{"formula": "monoclinic hafnium dioxide", "case": "hafnium-site tin adjacent to hafnium-site lutetium, net charge +1, spin quantum number 1, approx. C1 local symmetry", "xc": "HSE06", "spin population summed over all Hf atoms [electrons]": -0.06, "spin population summed over all Lu atoms [electrons]": 0.01, "spin population summed over all O atoms [electrons]": 2.06, "spin population summed over all Sn atoms [electrons]": -0.01}
{"formula": "quartz (silicon dioxide)", "sg": "P3₂21", "case": "oxygen-site sulfur adjacent to silicon-site hafnium, charge state -1, total spin 1/2, approximate point group C1", "xc": "PBEsol on HSE06 geometries", "remark": "this charge is never the stable one", "spin population summed over all Hf atoms [electrons]": 0.37, "spin population summed over all O atoms [electrons]": 0.29, "spin population summed over all S atoms [electrons]": 0.12, "spin population summed over all Si atoms [electrons]": 0.22}